First-principles data

With r2SCAN+SOC, we obtain for a neutral missing niobium atom (V_Nb) in HfTa2Nb2C5 in R-3m (supercell size: 40 atoms, reference: pure elements) (remark: doubtful: it includes the strain energy of another functional's geometry) an E_form of 5.49 eV.
With DFT (LDA), we obtain for a neutral missing boron atom (V_B) in InAl2BAs4 in R3m (supercell size: 32 atoms, reference: pure elements) (remark: doubtful: it includes the strain energy of another functional's geometry) an E_form of -0.84 eV.
Calculations on a neutral oxygen interstitial (O_i) in W2Mo2S5Te3 in P3m1 (supercell size: 48 atoms, reference: pure elements) with MS1 (remark: doubtful: it includes the strain energy of another functional's geometry) yield an E_form of -0.36 eV.
With DFT-HSE06, we obtain for a neutral missing mercury atom (V_Hg) in RbHg2F5 in Immm (supercell size: 32 atoms, reference: pure elements) (remark: doubtful: it includes the strain energy of another functional's geometry) an E_form of 5.61 eV.
With rev-vdW-DF2, we obtain for a neutral missing lanthanum atom (V_La) in LaRh2P2 in P4/nmm (supercell size: 40 atoms, reference: pure elements) (remark: doubtful: it includes the strain energy of another functional's geometry) an E_form of 5.09 eV.
With DFT-r2SCAN, we obtain for a neutral hydrogen interstitial (H_i) in Sr8ZnBi5 in I-4 (supercell size: 28 atoms, reference: pure elements) an E_form of -0.70 eV.
With DFT-r2SCAN, we obtain for a neutral Co vacancy in Fe9Co2Pt in P4/mmm (24-atom cell, from the pure elements) an E_form of 2.46 eV.
Calculations on a neutral germanium-on-ruthenium antisite defect (Ge_Ru) in LaNiRuGe2 in I-4m2 (supercell size: 25 atoms, reference: pure elements) with vdW-DF2 (remark: doubtful: it includes the strain energy of another functional's geometry) yield an E_form of 1.55 eV.
With DFT-HSE06, we obtain for a neutral lanthanum-on-silver antisite defect (La_Ag) in La5AgSn2 in I4/mmm (supercell size: 32 atoms, reference: pure elements) (remark: doubtful: it includes the strain energy of another functional's geometry) an E_form of -0.51 eV.
With DFT-HSE06, we obtain for the neutral sulfur self-interstitial (S_i) in Cd6SSe2Te3 in P-4m2 (supercell size: 24 atoms, reference: pure elements) an E_form of 1.16 eV.
With MS-PBEl, we obtain for a neutral Cl-on-S antisite in K2SCl6 in Fm-3m (36-atom cell, from the pure elements) (remark: doubtful: it includes the strain energy of another functional's geometry) an E_form of 3.24 eV.
Calculations on the neutral gold self-interstitial (Au_i) in Mg3Y3PdAuCu in P3 (supercell size: 27 atoms, reference: pure elements) with r2SCAN+SOC (remark: doubtful: it includes the strain energy of another functional's geometry) yield an E_form of -0.05 eV.
Calculations on a neutral missing bismuth atom (V_Bi) in YbBi2O4I in P4/mmm (supercell size: 32 atoms, reference: pure elements) with MACE-MPA-0 (machine-learned potential) yield an E_form of 6.67 eV.
Calculations on a neutral Al-on-Cu antisite in HfTiCo2Cu2Al2 in P-4m2 (32-atom cell, from the pure elements) with r2SCAN+SOC yield an E_form of -0.15 eV.
Calculations on a neutral hydrogen interstitial (H_i) in CaCu7O12 in Im-3 (supercell size: 40 atoms, reference: pure elements) with DFT-r2SCAN yield an E_form of -1.01 eV.
Calculations on a neutral missing strontium atom (V_Sr) in Sr2AuSb in Fm-3m (supercell size: 32 atoms, reference: pure elements) with DFT (LDA) (remark: doubtful: it includes the strain energy of another functional's geometry) yield an E_form of 3.68 eV.
Calculations on a neutral missing aluminum atom (V_Al) (site 2 of 5) in Al5As2Sb3 in Cm (supercell size: 70 atoms, reference: pure elements) with r2SCAN+D3(BJ) (remark: doubtful: it includes the strain energy of another functional's geometry) yield an E_form of 3.96 eV.
Calculations on a neutral N vacancy (site 1 of 4) in Ga3B5N4As4 in Cm (32-atom cell, from the pure elements) with rMS-RPBEl (remark: doubtful: it includes the strain energy of another functional's geometry) yield an E_form of 1.46 eV.
Calculations on a neutral missing tin atom (V_Sn) (site 2 of 3) in Ba2AgZn3Sn4 in P-4m2 (supercell size: 30 atoms, reference: pure elements) with SevenNet-0 (machine-learned potential) yield an E_form of 0.75 eV.
With DFT-HSE06, we obtain for a neutral Ga vacancy (site 2 of 3) in Ga5Al3Sb8 in Amm2 (32-atom cell, from the pure elements) (remark: doubtful: it includes the strain energy of another functional's geometry) an E_form of 3.13 eV.
With DFT-HSE06, we obtain for the neutral hydrogen self-interstitial (H_i) in beta-potassium silanide (supercell size: 40 atoms, reference: pure elements) an E_form of 0.95 eV.
With DFT-r2SCAN, we obtain for a neutral Si-on-C antisite (next to 3 Si and 1 Ti) in TiSi4C5 in I-4 (40-atom cell, from the pure elements) an E_form of 3.56 eV.
Calculations on a neutral Br vacancy (site 1 of 2) in Rb4AuBr3 in Cmmm (32-atom cell, from the pure elements) with DFT-r2SCAN yield an E_form of 4.38 eV.
With DFT-r2SCAN, we obtain for a neutral Ga-on-Al antisite (site 2 of 3) in Ga2Al3N2P3 in P1 (30-atom cell, from the pure elements) an E_form of 0.80 eV.
Calculations on a neutral phosphorus-on-gallium antisite defect (P_Ga) (site 2 of 5) in In3Ga5P8 in Cm (supercell size: 48 atoms, reference: pure elements) with r2SCAN+SOC (remark: doubtful: it includes the strain energy of another functional's geometry) yield an E_form of 3.02 eV.
With PET-MAD-S 1.6 (machine-learned potential), we obtain for a neutral tantalum-on-zirconium antisite defect (Ta_Zr) in ZrTa2C3 in C2/c (supercell size: 36 atoms, reference: pure elements) an E_form of 0.74 eV.
Calculations on a neutral hydrogen interstitial (H_i) in Ti3VGe4Si4 in C2 (supercell size: 36 atoms, reference: pure elements) with DFT-r2SCAN yield an E_form of 0.63 eV.
With DFT-r2SCAN, we obtain for a neutral nickel-on-iridium antisite defect (Ni_Ir) in HfIrRhNi in Pmmm (supercell size: 32 atoms, reference: pure elements) an E_form of 0.46 eV.
Calculations on a neutral calcium-on-lanthanum antisite defect (Ca_La) (site 1 of 2) in CaLa2Se4 in P2/m (supercell size: 28 atoms, reference: pure elements) with DFT-r2SCAN yield an E_form of 2.12 eV.
Calculations on a neutral missing cobalt atom (V_Co) in HfCo2Ga in P63/mmc (supercell size: 32 atoms, reference: pure elements) with DFT-PBEsol yield an E_form of 1.02 eV.
Calculations on a neutral missing gallium atom (V_Ga) in a sheet of GaAlSe3 (supercell size: 30 atoms, reference: pure elements) with GAM (remark: doubtful: it includes the strain energy of another functional's geometry) yield an E_form of 1.81 eV.
With DFT-HSE06, we obtain for a neutral selenium-on-silicon antisite defect (Se_Si) in ZrTiSi2Se2 in P4mm (supercell size: 24 atoms, reference: pure elements) (remark: doubtful: it includes the strain energy of another functional's geometry) an E_form of 0.69 eV.